YNiAl3 [Pnma] | HSE06 | near-Fermi-level density of states (DOS, window half-width ≈ 0.4 eV): 0.351 states/eV per atom